Simulation summary

Crystal; Symmetry; Theory; Density of states within about 0.4 eV of the Fermi energy [states/eV per atom]
GaHf2; I4/mcm; rMS-RPBEl; 1.009